| Formula | Case | Theory | Remark | n_s(defect) − n_s(no defect) within the same atom's sphere |
|---|---|---|---|---|
| amorphous In-Ga-O with In:Ga = 1:1 | In atom (with a share of the trapped electrons; neighbours O at 2.07, 2.09, 2.18 and 2.40 Å; nearest metal In at 2.66 Å; 2.68 Å from the defect) at interstitial H (charge -1; as a hydroxyl; nearest metals Ga at 2.3 Å, Ga at 2.6 Å, In at 2.6 Å, Ga at 2.6 Å and In at 2.7 Å) | r²SCAN | a learned potential made the glass; metals trap two of the electrons, and in HSE06 such forms are almost never as stable as charge +1; includes a lasting rearrangement of the glass | 0.14 |